{"formula": "clean (111) surface of iridium", "case": "surface Ir atom (bonded to 2 H and 9 Ir; level with the adsorbate-free surface's top heavy atom) beside reacted trisilylamine (split into H3NSi3 (on Ir) and 6 × H (on Ir)), surface concentration Γ = 0.98 nm⁻²", "xc": "r2SCAN ΔSCF on r2SCAN+rVV10 geometries", "remark": "its lab check passed, but had no case like this; other products may be lower", "core-level Ir 4f7/2 binding energy (from the Fermi level, calibrated to one measured line) [eV]": 60.34, "core-level Ir 4f7/2 binding-energy shift (relative to the substrate's own line) [eV]": -0.47, "initial-state part of the Ir 4f7/2 shift (relative to the substrate's own line) [eV]": -0.48, "final-state (screening) part of the Ir 4f7/2 shift (relative to the substrate's own line) [eV]": 0.01}